First-principles data

| crystal | symmetry | functional | remark | heat of formation [eV per atom] |
|---|---|---|---|---|
| YCoRuGe₂ | No. 119 | RPA@r²SCAN | - | -0.63 |
| NbMoAuAl5 | Pmm2 | BEEF-vdW | - | -0.34 |
| Ge₃SiC₂ | No. 44 | OFR2 | doubtful: it includes the strain energy of another functional's geometry | 0.83 |
| Sr₂IrPtGa₄ | No. 38 | optB88-vdW | doubtful: it includes the strain energy of another functional's geometry | -0.68 |